Formula  Symmetry  System  Functional  Strain perpendicular to the (001) plane [%]
tetragonal InNaO  #123  -1.5% equibiaxial strain in (001)  PBE  0.277
tetragonal MnFePd3Ni3  #115  +0.5% equibiaxial strain in (001)  PBEsol  -0.573
HfZr2CN2  I4mm  +0.8% biaxial strain in the (001) plane  PBE  -0.358
tetragonal Fe7PtPd6  #123  +1.5% equibiaxial strain in (001)  PBEsol  -1.556